MgRb2S2 in Ibam, orthorhombic by r²SCAN+rVV10 → ΔEf -1.52 eV/atom
AlSi3C3N in P3m1 by HSE06 → position of the strongest Raman peak above 50 cm⁻¹ (HSE06) 756 1/cm, Raman scattering efficiency of the strongest peak above 50 cm⁻¹ (HSE06) 44.4 10⁻⁹ per cm and steradian, HSE06 differential Raman cross section per unit volume summed over all non-LO lines above 50 cm⁻¹ 183.4 10⁻⁹ per cm and steradian, area of the most intense Raman band as a percentage of the total spectral area (HSE06) 24 %, highest zone-centre vibrational wavenumber from HSE06, excluding the LO shift 925 1/cm
VNb3O10 in C2/c, monoclinic by r²SCAN → surface area fraction of the dominant form on the equilibrium crystal shape 39 %, equilibrium morphology flatness 2.11, particle sphericity from the Wulff construction 0.79
Cs2Nb7O18 in P-3m1 by r²SCAN → ΔEf -2.87 eV/atom